r2SCAN+rVV10 gives the reaction N(surface) + 3/2 F2(g) → 3 F(surface) + 1/2 N2(g) on AlN(10-10), with one F on each top Al and one H on each top N, after replacing 1.1 N per nm² by 3 F each (0.93 nm² cell) (remark: not checked against measurements; a rebuilt layer, which a real surface needn't reach) a mean ΔE_rxn from zero up to this coverage of -9.77 eV.
RPBE//r2SCAN+rVV10 predicts that the reaction 1/2 I2(g) → I(surface) on clean Al(110) surface after uptake of 8.9 I atoms/nm² (0.90 nm² cell) (remark: r2SCAN+rVV10 missed its lab check; a rebuilt layer, which a real surface needn't reach) has a mean ΔE_rxn from zero up to this coverage of -1.01 eV and an average reaction energy from 6.7 per nm² to this coverage of -0.92 eV.
RPBE//r2SCAN+rVV10 gives the reaction HBr(g) → Br(surface) + 1/2 H2(g) on clean Mo(110) surface after uptake of 10.7 Br atoms/nm² (0.84 nm² cell) (remark: r2SCAN+rVV10 missed its lab check) a mean ΔE_rxn from zero up to this coverage of -0.90 eV.
rev-vdW-DF2//r2SCAN+rVV10 gives the reaction OH(surface) + HF(g) → F(surface) + H2O(g) on Si(100)-(2×1), with one OH and one H on each dimer, and every OH on the same side of the row, after replacing 0.8 OH per nm² by F (1.18 nm² cell) (remark: r2SCAN+rVV10 missed its lab check on metals) a mean ΔE_rxn from zero up to this coverage of -0.33 eV.